We ran r2SCAN meta-GGA on an O atom (bonded to 2 Ga and 1 Zn; 3.09 Å from the defect) at an O vacancy with one H 2.8 Å away (charge -1; as H on metal; the missing O was bonded to 3 Ga; the metals nearest to the vacant site are Ga at 1.5 Å, Ga at 1.6 Å, Ga at 2.5 Å, Zn at 3.3 Å and Zn at 3.7 Å) in amorphous Ga-Zn oxide (Ga:Zn = 1:2) (remark: such values missed their lab check; a learned potential made the glass; metals trap two of the electrons, and in HSE06 such forms are almost never as stable as charge +1; the sign means little, as η is near 1) and found that its ¹⁷O C_Q is 4.76 MHz and its electric-field-gradient (EFG) asymmetry η is 0.94.
We ran r2SCAN meta-GGA on an O atom (bonded to 3 In; 1.71 Å from the defect) at interstitial H (charge +1; as a hydroxyl; nearest metals Zn at 2.5 Å, Zn at 2.5 Å, In at 2.7 Å, In at 3.0 Å and In at 3.0 Å) in amorphous indium-zinc oxide (1:1 In:Zn) (remark: such values missed their lab check; a learned potential made the glass) and found that its ¹⁷O C_Q is 3.72 MHz and its electric-field-gradient (EFG) asymmetry η is 0.57.